Calculated properties

| compound | symmetry | theory | ΔEf [eV atom⁻¹] |
|---|---|---|---|
| CsCdSbTe3 | Cmcm | DFT (r2SCAN) | -0.62 |